The (100) surface of BaIn2SiGe in I4mm (6.9 Å film) was studied in PBEsol (remark: doubtful), where its near-Fermi-level density of states (DOS, window half-width ≈ 0.2 eV) equals 0.324 states/eV per atom.
Within r²SCAN, a two-dimensional structure of GaTaTe4 in P2/m, No. 10 (3 layers) is found to have a near-Fermi-level density of states (DOS, window half-width ≈ 0.2 eV) of 0.392 states/eV per atom.